| Compound | System | Method | Remark | Segregation energy for the energetically preferred site, interstitial solute in bulk MoSi2 as reference (negative = stable segregation) [eV] |
|---|---|---|---|---|
| B_i at the tetragonal MoSi2(110)/Ta-terminated WC-type TaN(0001) coincidence-lattice interface | A = 0.71 nm² per solute, coincidence lattice of 4:9 surface meshes, azimuthal rotation 0.1°, TaN strained by 2.8% and 2.5% | r2SCAN meta-GGA | not checked against measurements; an idealized interface, with no sites tried inside the TaN | -1.83 |